Simulation summary

According to MACE-MPA-0 (machine-learned potential), Nb6Ta3Mo2Ti [Immm, no. 71] has a transverse speed of sound in a polycrystal of 1.559 km/s and an elastic Debye temperature of 202.9 K. According to MACE-MPA-0 (machine-learned potential), Zn2SiGeP4 [I-4, no. 82] has a transverse speed of sound in a polycrystal of 3.276 km/s and an elastic Debye temperature of 400.8 K. At the PET-OMat-S (machine-learned potential) level, MoW5Si2 [P-4m2, no. 115] shows a transverse speed of sound in a polycrystal of 3.162 km/s and an elastic Debye temperature of 424.1 K. According to GGA-PBEsol, RbInBr2 [C2/c, no. 15] has a transverse speed of sound in a polycrystal of 0.919 km/s and an elastic Debye temperature of 92.37 K. According to PET-OMAD-S (machine-learned potential), Hf5Ti3C2N4 [P1] has a transverse speed of sound in a polycrystal of 3.387 km/s and an elastic Debye temperature of 483.9 K. At the PET-OMAD-S (machine-learned potential) level, Sc6As2SeS3 [C2] shows a transverse speed of sound in a polycrystal of 3.473 km/s and an elastic Debye temperature of 435.4 K. At the PET-MAD-S 1.6 (machine-learned potential) level, TaNb2Mo2W [C2/m, no. 12] shows a transverse speed of sound in a polycrystal of 2.276 km/s and an elastic Debye temperature of 296.4 K. At the GGA-PBEsol level, Na6H2ClF3 [Cm, no. 8] shows a transverse speed of sound in a polycrystal of 3.040 km/s and an elastic Debye temperature of 411.3 K. According to r²SCAN, Mo3W3Si2 [R32] has a transverse speed of sound in a polycrystal of 3.420 km/s and an elastic Debye temperature of 462.9 K. At the MACE-MPA-0 (machine-learned potential) level, MnPd4CuNi3 [Fmm2, no. 42] shows a transverse speed of sound in a polycrystal of 2.570 km/s and an elastic Debye temperature of 360.2 K. According to MACE-MPA-0 (machine-learned potential), ZrTa7C4 [P3m1, no. 156] has a transverse speed of sound in a polycrystal of 2.747 km/s and an elastic Debye temperature of 379.2 K. According to GGA-PBEsol, Mg2CdSe2Te [Cmc21, no. 36] has a transverse speed of sound in a polycrystal of 1.790 km/s and an elastic Debye temperature of 195.7 K.